First-principles data

At the r²SCAN on r²SCAN+rVV10 geometries level, an F atom (bonded to Zr of the surface; one of 2 alike) of reacted NF3 (split into NO (with O from the slab, with no bond to the surface) and 3 × F (on Zr)) on bare monoclinic-phase ZrO₂ (1̄11) substrate (surface concentration Γ = 0.75 nm⁻²) (remark: other products may be lower) shows a Bader charge of F (ground state) of -0.69 e, a Bader charge of F (with the core hole, counting its charge) of -0.01 e, an adsorbate's gain of Bader electrons with the core hole (which overstates the charge transfer) of 0.31 and a range of the initial-state F 1s shifts over the like atoms (highest less lowest) of 0.16 eV.

At the r²SCAN+rVV10 level, In(EtCp) adsorbed on bare Cu(111) (non-dissociative adsorption, θ = 1.14 nm⁻²) shows a deformation energy of the surface of 0.01 eV, a deformation energy of the adsorbate of 0.13 eV, an interaction energy of the deformed adsorbate and surface of -1.94 eV and a nonlocal dispersion term of the adsorption energy of -0.61 eV.

At the ωB97M-V//ωB97X-D3(BJ) level, gaseous AlCl(NMe3) (name: chloro(trimethylamine)aluminium) shows a Al 3s share of the orbital emptied by vertical ionization of 54 %, a Al 3p share of the orbital emptied by vertical ionization of 18 %, a Cl 3p share of the orbital emptied by vertical ionization of 12 %, a N 2p share of the orbital emptied by vertical ionization of 7 % and a root-mean-square radius of the orbital emptied by vertical ionization of 1.9 Å.

According to rev-vdW-DF2, cyclic CCCHCHCH adsorbed on Al-terminated RuAl(100) has a net Bader charge on the adsorbate of -2.22 e, a work function change on adsorption (one adsorbate per 1.07 nm²) of 0.27 eV and a highest harmonic wavenumber of the adsorbate of 3098 cm-1.

According to ωB97M-V//ωB97X-D3(BJ), electron-impact ion-pair formation from gas-phase ZrF₂(NH₂) giving ZrF(NH₂)⁺ and F⁻ (remark: not checked against measurements) has a thermochemical threshold energy at 0 K of 10.12 eV.

According to RPBE//r²SCAN+rVV10, the etch step (*O)2SiF2 + NH3(g) → (*O)SiF2(NH2) + *OH (NH3 breaking the Si-O back bond) on α-quartz SiO₂(0001) with a silanol number of 9.7 OH/nm² (all geminal) (1.44 nm² surface cell) (remark: not checked against measurements) has an adsorption energy before reaction (negative if bound) of -0.48 eV, a reaction energy (from the separated reactants to the product) of 1.14 eV and a reaction energy (from the separated reactants to the product, at the best site found) of 0.65 eV.

According to CCSD(T)//PBE0-D3(BJ), the gas-phase reaction Rh(EtCp)(C2H4)2 → Rh(EtCp)(C2H4) + C2H4 (remark: not checked against measurements) has a bond dissociation enthalpy at 298 K of 170.5 kJ/mol.

At the HSE06 on r²SCAN geometries level, the extrinsic SF on (0001) in beryllium oxide (BeO) (P6₃mc, No. 186) shows a step in an electron's potential energy across the fault (going towards the cation face) of -0.398 eV.

At the RPBE//rev-vdW-DF2 level, CN-covered Si-terminated CoSi₂(111) (surface cell area 1.12 nm²) (remark: not checked against measurements) shows a mean formation energy per adsorbate (0.9 per nm², against CH4(g), NH3(g) and H2(g)) of 3.03 eV, a mean formation energy per adsorbate (3.6 per nm², against CH4(g), NH3(g) and H2(g)) of 2.98 eV, a mean formation energy per adsorbate (5.4 per nm², against CH4(g), NH3(g) and H2(g)) of 3.01 eV, a mean formation energy per adsorbate (8.1 per nm², against CH4(g), NH3(g) and H2(g)) of 3.06 eV and a mean formation energy per adsorbate (9.0 per nm², against CH4(g), NH3(g) and H2(g)) of 3.18 eV.

According to HSE06 on r²SCAN geometries, a Ga atom (bonded to 5 O; 3.84 Å from the defect) at interstitial H (charge -1; as H on metal; nearest metals In at 1.9 Å, In at 1.9 Å, Ga at 2.7 Å, Ga at 2.8 Å and Ga at 3.3 Å) in amorphous InGaO_x (In/Ga = 1/2) (remark: such values missed their lab check; a learned potential made the glass; usually not the lowest form at this charge) has a quadrupole coupling C_Q of ⁷¹Ga of -12.6 MHz.

According to LDA, 2L SnSe₂ (antiparallel, AbC CbA) (under a normal load of 1 GPa, stacking sequence read from the bottom, uppercase = anion) (remark: not checked against measurements) has an energy (enthalpy) relative to AbC AcB stacking of 189.60 meV per unit cell and an interlayer spacing between the facing atomic planes of 3.549 Å.

According to rev-vdW-DF2, single Cr atom on unsupported 1H-phase TaS₂ monolayer with one substitutional O at an upper-face S site (remark: the same calculation in r2SCAN+rVV10 missed its lab check) has a binding energy (at its deepest site, against the free atom, positive if bound) of 3.75 eV, an energy relative to the free atom (at the transition state for passing through) of -1.07 eV, an energy relative to bulk Cr (at its deepest site) of 0.59 eV, an energy relative to bulk Cr (at the transition state for passing through) of 3.27 eV, an energy relative to an adatom on the pristine sheet (at its deepest site) of -0.12 eV and an energy relative to an adatom on the pristine sheet (at the transition state for passing through) of 2.57 eV.